When EuSeO3 (Pnma) is calculated with r2SCAN shifted to the HSE06 gap, the refractive index at long wavelengths is 2.33, the electronic permittivity is 5.44, the refractive index at 589 nm is 2.22, the birefringence at long wavelengths is 0.329, the birefringence at 589 nm is 0.666 and the onset of direct absorption at 1 per μm is 1.79 eV. We ran r2SCAN on CaCu2 (C2/m) and found that its energy of formation is -0.08 eV/atom. We ran r2SCAN on Ga8Rh4Sc3 (Fm-3m, cubic) and found that its wavelength (dip in reflectance) is 400 nm and its reflectance (dip in reflectance) is 38 %. When cubic Laves phase Fe2Yb is calculated with r2SCAN, the mean Bader charge (Yb) is 1.16 e and the mean Bader charge (Fe) is -0.58 e.